DFT results

We ran MACE-MPA-0+D3(BJ) (machine-learned potential) on ordered Mg0.5Zn0.5O in R-3m, #166 and found that its ΔE vs. P-3m1 order is -2.487 meV per atom.
We ran GGA-PBEsol on AlNbHfC in P63mc, #186 (remark: doubtful) and found that its ΔE vs. P-3m1 order is -21.27 meV per atom.